* Ba3P2O8 (R-3m): r2SCAN+D3(BJ)-ATM low-frequency dielectric constant 13.2
* calcium cadmium oxide Ca2CdO3 (P-3m1), keeping the Ca2MgO3 lattice: PBEsol low-frequency dielectric constant 12.8
* MgGaAlSe2Te2 (C2): r2SCAN low-frequency dielectric constant 8.9
* Ca4SeTe3 (Cmmm), +3% uniaxial strain along [010]: PBEsol low-frequency dielectric constant 13.9